First-principles data

orthorhombic NbPO5 [Pnma], -1% uniaxial strain along [100] / PET-OMat-S+D3(BJ) (machine-learned potential) / energy relative to the unstrained structure 0.802 meV per atom / uniaxial stress (tension positive) -1.693 GPa